Ba2ThSe4 (Pbam) | r²SCAN | r2SCAN electronic dielectric constant: 5.35
HoFeO3 (holmium orthoferrite) (#62) | r2SCAN+U | thermal-conductivity-weighted median phonon mean free path Λ50 at 300 K (Boltzmann transport, r2SCAN with Hubbard U): 56.7 nm | r2SCAN+U BTE 4ph share of heat-carrying phonon scattering at T = 300 K: 9.7 %